PdFeOTe (P4/nmm, no. 129), at a pressure of 4.5 GPa / PBEsol / density of states within about 0.2 eV of the Fermi level 0.785 states/eV per atom / spin polarisation near the Fermi level -39.87 % / largest spin moment on one atom 2.629 μB
ScIr<sub>2</sub>Ga (Fm-3m, no. 225) / SCAN+rVV10 / density of states within about 0.2 eV of the Fermi level 0.078 states/eV per atom
NbRu<sub>2</sub> (Immm, no. 71) / PBEsol / density of states within about 0.2 eV of the Fermi level 1.327 states/eV per atom / mean Fermi velocity 3.500 10⁵ m/s / shear modulus (Hill average) 88.22 GPa / Young's modulus (Hill average) 238.3 GPa / Poisson's ratio (Hill average) 0.351 / longitudinal speed of sound in a polycrystal 5.892 km/s
rock-salt TiN, +1.5% biaxial strain parallel to (001), zero out-of-plane strain / optPBE-vdW / density of states within about 0.2 eV of the Fermi level 0.459 states/eV per atom / mean Fermi velocity 6.531 10⁵ m/s / Drude plasma energy (mean over directions) 7.301 eV / Drude plasma energy (in the basal plane) 7.249 eV / Drude plasma energy (along c) 7.405 eV / resistivity times mean free path, ρλ (mean over directions) 6.251 10⁻¹⁶ Ω m²; vs lab value: unstrained TiN (Fm-3m): plasma energy 7 eV